Computed values

| crystal | symmetry | system | functional | result |
|---|---|---|---|---|
| CrPt2Pd | P4/mmm | neutral Pt_{Cr} center, supercell of 32 atoms | DFT-HSE06 | electronic density of states near the Fermi level (within about 0.4 eV) 0.735 states/eV per atom; spin polarisation of the electronic states near the Fermi level 32.21 %; total spin moment per cell 19.87 μB; maximum local spin moment 3.585 μB |
| SnAsTe3 | - | Pb_{As} center in a sheet, site fraction 1/7 | DFT-PBEsol | electronic density of states near the Fermi level (within about 0.4 eV) 0.446 states/eV per atom |
| SrLaGe4 | I-4m2 | neutral V_{Sr} center, supercell of 30 atoms | DFT-PBEsol | electronic density of states near the Fermi level (within about 0.4 eV) 0.369 states/eV per atom |
| Ba2Pd6CuP | R-3m | - | DFT-r2SCAN | electronic density of states near the Fermi level (within about 0.4 eV) 0.375 states/eV per atom |
| TaSn4S6Se4 | P3m1 | As substituting for S (site 6 of 6), 1 in 18 | rVV10 | electronic density of states near the Fermi level (within about 0.4 eV) 0.336 states/eV per atom |
| V6RhGa | Pm-3 | Au_{Rh} center, site fraction 1/4 | r²SCAN+rVV10 | electronic density of states near the Fermi level (within about 0.4 eV) 1.077 states/eV per atom |
| Pt5Zn6 | Immm | neutral V_{Zn} center (13-fold site), supercell of 33 atoms | DFT-PBEsol | electronic density of states near the Fermi level (within about 0.4 eV) 0.259 states/eV per atom |
| TaNb2W8 | C2/m | - | HSEsol | electronic density of states near the Fermi level (within about 0.4 eV) 0.347 states/eV per atom |